DFT results

r²SCAN gives Sr2Zn3Ga4Pb in P-4m2 a lattice constant a of 4.438 Å, a lattice constant c of 11.10 Å, a theoretical density of 6.513 g/cm3, a ⟨dNN⟩ of 2.750 Å, a minimum first-shell distance around Sr of 3.371 Å and a longest Sr–X distance (X = first-shell neighbor) of 4.003 Å. r²SCAN predicts that In3GaAl2N6 in Pm (Pm order with 50% unlike pairs) has a lattice constant a of 5.793 Å, a unit-cell parameter b of 3.309 Å, a lattice constant c of 8.119 Å, a theoretical density of 5.891 g/cm3 and a ⟨dNN⟩ of 1.965 Å.